orthorhombic Na2SiO3 (Cmc2_1) by HSE06+D3 → magnetic moment 0.00 μ_B/atom
orthorhombic AgGe2Te3 (Immm) by r2SCAN+rVV10 → magnetic moment 0.00 μ_B/atom
rutile IrO2 by r2SCAN+rVV10 → magnetic moment 0.00 μ_B/atom
cubic Sn8MnSr7F48 (Fm-3m) by r2SCAN0 (remark: the magnetic order is undecided) → magnetic moment 0.08 μ_B/atom
Sc2TiN (Immm) by r²SCAN → magnetic moment 0.00 μ_B/atom
cubic GaNi3 (Pm-3m) by OFR2 → magnetic moment 0.21 μ_B/atom; vs observed: GaNi3 (Pm-3m): saturation moment per atom = 0.122 μB (doped with 1 at.% Fe; printed per Fe atom, magnetization)
hexagonal Ni3ScGe2 (P6_3/mmc) by r²SCAN → magnetic moment 0.00 μ_B/atom
orthorhombic AlPtNd (Pnma) by r²SCAN (remark: 4f moments left out) → magnetic moment 0.00 μ_B/atom